Simulation summary

baddeleyite (ZrO<sub>2</sub>), pair made of Sc on the Zr site and Si on the Zr site (ScZr–SiZr), C1 geometry, q = -1 by r2SCAN meta-GGA => mean distance from Si to 3 O neighbours (for the defect's Si) 1.648 Å, net spin moment 0 μB